First-principles data

crystal & space group & system & functional & magnetic moment [μB per atom] \\
\hline
tetragonal La₂FeScO₆ (lanthanum iron scandium oxide) & #123 & under 5 GPa pressure & DFT (PBE) & 0.24 \\
orthorhombic RuNbO₄ (ruthenium niobium oxide) & #65 & - & DFT-LDA & 0.13 \\